{"formula": "Hf2ZnC", "sg": "P63/mmc", "xc": "DFT (r2SCAN)", "density of states within about 0.2 eV of the Fermi level [states/eV per atom]": 0.481}
{"formula": "In2Al3GaAs4P2", "sg": "Cm", "case": "at a pressure of 1 GPa", "xc": "PET-OMat-S+D3(BJ) (machine-learned potential)", "lowest optical phonon at the zone centre (negative if imaginary) [cm⁻¹]": 21.44}
{"formula": "NaGaO2", "sg": "I-42d", "case": "under biaxial strain of -1% in the (100) plane", "xc": "RS-DDH", "calculated band gap [eV]": 6.00}
{"formula": "CuAu-ordered InGaP2", "case": "superlattice, 1/1 stacking", "xc": "DFT (r2SCAN)", "volume [Å³ per atom]": 22.9}
{"formula": "Sc2VPO8", "sg": "I-4m2", "xc": "DFT (r2SCAN)", "hole mass (harmonic mean over directions) [m_e]": 5.195, "highest zone-centre vibration of the computed cell [cm⁻¹]": 1036, "energy of mixing from ScVO4 and ScPO4 in the I41/amd structure [meV/atom]": 8.478}
{"formula": "Ba2AuSb", "sg": "P4/mmm", "xc": "DFT (PBEsol)", "density of states within about 0.2 eV of the Fermi level [states/eV per atom]": 0.343, "mean Fermi velocity [10⁵ m/s]": 4.990, "shear modulus (Hill average) [GPa]": 18.99, "Young's modulus (Hill average) [GPa]": 48.54, "elastic constant C11 [GPa]": 60.23, "elastic constant C12 [GPa]": 20.06}
{"formula": "TiNb2Mn3", "sg": "P4/mmm", "case": "+1% uniaxial deformation along [100]", "xc": "PBEsol+DMFT", "largest lasting moment of a d shell in the paramagnet [μB]": 0.266, "largest instantaneous moment of a d shell [μB]": 1.892, "mass enhancement of the quasiparticles": 1.366}
{"formula": "TaGaAl2", "sg": "I4/mmm", "xc": "SCAN", "formation energy [eV per atom]": -0.35}
{"formula": "Fe2InB2", "sg": "Cmmm", "xc": "DFT (PBEsol)", "remark": "not the ground state", "density of states within about 0.2 eV of the Fermi level [states/eV per atom]": 0.560, "spin polarisation near the Fermi level [%]": -2.95, "shear modulus (Hill average) [GPa]": 67.67, "Young's modulus (Hill average) [GPa]": 181.4, "largest spin moment on one atom [μB]": 1.018, "Poisson's ratio (Hill average)": 0.340}
{"formula": "CuHgInTe2S", "sg": "P1", "xc": "DFT (r2SCAN)", "mean distance from S to its 4 nearest neighbours [Å]": 2.522}
{"formula": "In2Au2Sn", "sg": "P-3m1", "xc": "MACE-MPA-0 (machine-learned potential)", "elastic constant C44 [GPa]": 8.07, "Poisson's ratio (Hill average)": 0.428, "longitudinal speed of sound in a polycrystal [km/s]": 2.341, "transverse speed of sound in a polycrystal [km/s]": 0.828, "elastic Debye temperature [K]": 96.25}
{"formula": "BTeF", "sg": "R3m", "xc": "RPA@r2SCAN", "formation energy [eV per atom]": -1.09}
{"formula": "YHfGe", "sg": "P4/nmm", "xc": "optB88-vdW", "density of states within about 0.2 eV of the Fermi level [states/eV per atom]": 0.777}
{"formula": "Fr2Rb2Ag4TeSe3", "sg": "Cm", "xc": "DFT (PBEsol)", "volume [Å³ per atom]": 31.6}
{"formula": "MgMo2O4", "sg": "Fd-3m", "case": "at a pressure of 6 GPa", "xc": "MS-PBEl", "volume [Å³ per atom]": 10.9}
{"formula": "TaGe", "sg": "I41/amd", "xc": "hybrid DFT (HSE06)", "calculated band gap [eV]": 0.00}
{"formula": "K2CdZrO4", "sg": "I-4", "xc": "DFT (PBEsol)", "volume [Å³ per atom]": 18.6}
{"formula": "CdZnGe2Bi4", "sg": "I-4", "case": "under biaxial strain of -4.5% in the (001) plane", "xc": "DFT (PBEsol)", "calculated band gap [eV]": 0.00}
{"formula": "W2Co3Al", "sg": "Cmmm", "case": "under biaxial strain of -2.4% in the (001) plane", "xc": "PET-OMat-S (machine-learned potential)", "energy relative to the unstrained cell [meV/atom]": 16.38, "mean in-plane stress, positive in tension [GPa]": -8.393}
{"formula": "LiCdSeCl", "sg": "R3m", "xc": "hybrid DFT (HSE06)", "remark": "doubtful: it includes the strain energy of another functional's geometry", "formation energy [eV per atom]": -1.25}
{"formula": "NbGaF6", "sg": "P312", "case": "under biaxial strain of +0.8% in the (0001) plane", "xc": "rMS-RPBEl", "volume [Å³ per atom]": 21.4}
{"formula": "Sc2HfZnN", "sg": "P4/mmm", "case": "on the lattice of Sc2TiZnN", "xc": "hybrid DFT (HSE06)", "calculated band gap [eV]": 0.00}
{"formula": "Tl2GeClBr3", "sg": "Immm", "xc": "hybrid DFT (HSE06)", "calculated band gap [eV]": 1.73}
{"formula": "Hf3CN2", "sg": "I4/mmm", "xc": "PET-OMAD-S (machine-learned potential)", "shear modulus (Hill average) [GPa]": 167.4, "Young's modulus (Hill average) [GPa]": 411.0, "elastic constant C11 [GPa]": 466.7, "elastic constant C12 [GPa]": 193.0, "elastic constant C13 [GPa]": 101.1, "elastic constant C33 [GPa]": 541.0}
{"formula": "LiPd2Au9", "sg": "P-3m1", "xc": "PBEsol+DMFT", "largest lasting moment of a d shell in the paramagnet [μB]": 0.000, "largest instantaneous moment of a d shell [μB]": 0.603, "mass enhancement of the quasiparticles": 1.007}
{"formula": "Ta4WN5", "sg": "P-6m2", "xc": "DFT (LDA)", "density of states within about 0.2 eV of the Fermi level [states/eV per atom]": 0.242}
{"formula": "YGa6AlN8", "sg": "P-42m", "xc": "DFT (r2SCAN)", "lattice constant a [Å]": 4.578, "lattice constant c [Å]": 9.150, "density [g/cm³]": 5.597, "mean distance to the nearest neighbour [Å]": 1.956}
{"formula": "Zn6SeS5", "sg": "P31m", "xc": "DFT (r2SCAN)", "volume [Å³ per atom]": 20.1}
{"formula": "Ag2CdGeSe2Te2", "sg": "C2", "xc": "DFT (r2SCAN)", "lowest optical phonon at the zone centre (negative if imaginary) [cm⁻¹]": 27.92}
{"formula": "SnZn3TeSe3", "sg": "Pm", "xc": "DFT (r2SCAN)", "volume [Å³ per atom]": 26.5}
{"formula": "K2Ba2AsP", "sg": "P-4m2", "xc": "r2SCAN+D3(BJ)", "volume [Å³ per atom]": 37.6}
{"formula": "MgZn4S5", "sg": "I-4m2", "xc": "DFT (PBEsol)", "static dielectric constant": 8.5}